Simulation summary

crystal  theory  remark  Gibbs free energy change on adsorption (harmonic) at 200 °C and 10 Pa [eV]  Gibbs free energy change on adsorption (harmonic) at 300 °C and 10 Pa [eV]  Gibbs free energy change on adsorption (harmonic) at 400 °C and 10 Pa [eV]
cyclo[CH2CH2CH2CH2CH2CH2] surface species on rhodium (100)  optB88-vdW//rev-vdW-DF2  the same calculation in rev-vdW-DF2 missed its lab check on binding energies  0.22  0.45  0.67